Calculated properties

HSE12s gives Cd3Zn3S2Se4 (Cm) a theoretical lowest direct bandgap of 2.181 eV. hybrid DFT (HSE06) gives RbBaAs (rubidium barium arsenide) (F-43m) (on the lattice of RbBaP) a theoretical lowest direct bandgap of 1.820 eV. MS0 predicts that LiTaOsGe (F-43m) has a theoretical lowest direct bandgap of 1.670 eV. MS0 gives NaSr₂LaSe₄ (sodium strontium lanthanum selenide) (P2/m) (on the lattice of NaSr2LaS4) a theoretical lowest direct bandgap of 1.811 eV. hybrid DFT (HSE06) predicts that In₃Ga₃AlSb₇ (indium gallium aluminum antimonide) (R3m) has a theoretical lowest direct bandgap of 0.279 eV. PBEsol+D3(BJ) predicts that Br₆Li₂NaSb (R-3) (on the lattice of NaLi2AsBr6) has a theoretical lowest direct bandgap of 3.117 eV. hybrid DFT (HSE06) gives AtBa₂CsO₆ (R-3) (on the lattice of RbBa2O6At) a theoretical lowest direct bandgap of 3.712 eV. PBEsol+D3(BJ) predicts that GaCl2Br (C2/m) (at 3 GPa) has a theoretical lowest direct bandgap of 3.516 eV.